HfTaNbC₃ (space group I4mm) / PBEsol (remark: without LO-TO splitting) / highest zone-center phonon 646 cm⁻¹
Co₂AlPb₂ (space group P-3m1) / SevenNet-l3i5 (machine-learned potential) (remark: without LO-TO splitting) / highest zone-center phonon 335 cm⁻¹
Ag2Ni3Sn2 (space group Cm) / MACE-MPA-0 (machine-learned potential) (remark: without LO-TO splitting) / highest zone-center phonon 215 cm⁻¹
InBPAs (space group P3m1) / PET-MAD-S 1.6 (machine-learned potential) (remark: without LO-TO splitting) / highest zone-center phonon 688 cm⁻¹
Pt2GeSi (space group Pmn21) / PET-OMAD-S (machine-learned potential) (remark: without LO-TO splitting) / highest zone-center phonon 392 cm⁻¹
AgAlTe₂ (space group P3m1) / PET-MAD-S 1.6 (machine-learned potential) (remark: without LO-TO splitting) / highest zone-center phonon 360 cm⁻¹
In4AlP3As2 (space group Cm) / PBEsol (remark: without LO-TO splitting) / highest zone-center phonon 411 cm⁻¹
Pb₃SSeTe (space group I4mm) / SevenNet-l3i5 (machine-learned potential) (remark: without LO-TO splitting) / highest zone-center phonon 195 cm⁻¹
SnGeSe₄ (space group C2/m) / MACE-MPA-0+D3(BJ) (machine-learned potential) (remark: without LO-TO splitting) / highest zone-center phonon 216 cm⁻¹
Si9C (space group Imm2) / PBEsol (remark: without LO-TO splitting) / highest zone-center phonon 728 cm⁻¹
In₄TeSe₂S (space group Pm) / PET-OMat-S+D3(BJ) (machine-learned potential) (remark: without LO-TO splitting) / highest zone-center phonon 269 cm⁻¹
SnGeSiN4 (space group P21/m) / LDA (remark: without LO-TO splitting) / highest zone-center phonon 978 cm⁻¹
Ge2TeSe (space group R3m) / PBEsol (remark: without LO-TO splitting) / highest zone-center phonon 186 cm⁻¹
IrAsI (space group P3m1) / optB88-vdW (remark: without LO-TO splitting) / highest zone-center phonon 225 cm⁻¹
InVC₂ (space group R3m) / PBEsol (remark: without LO-TO splitting) / highest zone-center phonon 823 cm⁻¹
Cu₄OS (space group P-43m) / PBEsol (remark: without LO-TO splitting) / highest zone-center phonon 612 cm⁻¹
RbLi₄La (space group P6/mmm) / PET-OMat-S (machine-learned potential) (remark: without LO-TO splitting) / highest zone-center phonon 286 cm⁻¹
CoNiCdGe (space group P4mm) / MACE-MPA-0 (machine-learned potential) (remark: without LO-TO splitting) / highest zone-center phonon 208 cm⁻¹
CoPtNiAl₃ (space group C2/m) / MACE-MPA-0 (machine-learned potential) (remark: without LO-TO splitting) / highest zone-center phonon 346 cm⁻¹
ZrTi4N5 (space group Immm) / MACE-MPA-0 (machine-learned potential) (remark: without LO-TO splitting) / highest zone-center phonon 591 cm⁻¹
Fe3Co2Ni (space group Cmmm) / MEAM (force field) (remark: doubtful: it relaxed to a cell whose proportions differ from the given one's by over 8%; without LO-TO splitting) / highest zone-center phonon 305 cm⁻¹
RuCoSi₂ (space group P2₁) / PET-OMat-S (machine-learned potential) (remark: without LO-TO splitting) / highest zone-center phonon 443 cm⁻¹
PdNiSi2 (space group Pmn21) / PET-OMat-S (machine-learned potential) (remark: without LO-TO splitting) / highest zone-center phonon 415 cm⁻¹
HfTiN₂ (space group P-6m2) / SevenNet-0 (machine-learned potential) (remark: without LO-TO splitting) / highest zone-center phonon 643 cm⁻¹